Calculated properties

According to DFT-HSE06, CaCu2S2 (R3m) has a calculated direct band gap of 2.67 eV, a density of 3.56 g/cm3 and an energy relative to the most stable decomposition products of 116 meV/atom.
At the DFT-r2SCAN level, Th6PdSi2 (I4/mcm) shows a magnetic moment of 0.00 μB per atom.
According to DFT-HSE06, Sr3Co2W2O12 (P-4m2) has a calculated direct band gap of 3.41 eV.
At the DFT-r2SCAN level, α-Fe2O3 shows a magnetic moment of 2.00 μB per atom. Measurements on Fe2O3 (R-3c) find a saturation moment per atom of 0.002 μB (α (hematite), in a saturating field, along perpendicular to [111], weak ferromagnetic moment of canted antiferromagnet).
At the DFT-r2SCAN level, Ta5GeC4 (R-3m) (no spin) shows a volume of 12.5 Å³/atom.
At the DFT-r2SCAN level, Li2Sr (P6_3/mmc) shows a volume of 32.9 Å³/atom.
According to DFT-PBE, SrNdON (P2_1/c) has a volume of 17.6 Å³/atom.
At the r2SCAN+rVV10 level, CrF3 (Fddd) shows a density of 3.51 g/cm3, an energy relative to the most stable decomposition products of 105 meV/atom and a cohesive energy per atom of 4.63 eV atom⁻¹. As measured, CrF3 (R-3c) has a density of 3.8 g/cm³ (288 to 298 K) and a cohesive energy of 4.35 eV per atom (heats of formation).